First-principles data

According to HSE06, Cd substituting for Tl in Li3Tl (space group Fm-3m) (1 in 8) has a substitution energy E_sub of 0.28 eV. At the HSE06 level, vanadium at the Zr position (site 2 of 2) in Bi₂Ni₄Zr₃Sb₂ (space group Fmm2, No. 42) (substitution level 1/9) (remark: doubtful: it includes the strain energy of another functional's geometry) shows a substitution energy E_sub of 1.92 eV. At the r²SCAN+D4 level, Bi at the Se position (Bi_Se) (site 7 of 7) in Zn₄Mg₃Se₇ (space group R3m, No. 160) (substitution level 1/21) shows a substitution energy E_sub of 4.12 eV. At the optB86b-vdW level, Ru at the Fe position (Ru_Fe) in awaruite (FeNi₃) (substitution level 1/8) (remark: doubtful: it includes the strain energy of another functional's geometry) shows a substitution energy E_sub of 0.96 eV. At the SevenNet-l3i5 (machine-learned potential) level, Cd substituting for Zr in rock-salt ZrC (space group Fm-3m) (1 in 16) shows a substitution energy E_sub of 5.64 eV. At the MACE-MPA-0 (machine-learned potential) level, Pd at the Pt position (Pd_Pt) in Cu₂PtFe (space group I4̄m2, No. 119) (substitution level 1/8) shows a substitution energy E_sub of 0.36 eV. According to HSE06, Sn substituting for In in Pd2InGa (space group P4/mmm) (1 in 8) has a substitution energy E_sub of 0.44 eV. At the r²SCAN+rVV10 level, Re substituting for Zr in 1T-ZrTe2 (space group P-3m1) (1 in 9) (remark: doubtful: it includes the strain energy of another functional's geometry) shows a substitution energy E_sub of 4.26 eV.